Calculated properties

Q: What does r2SCAN give for Li2CuSiO4 (I-42m)?
A: The calculated least direct gap is 1.21 eV.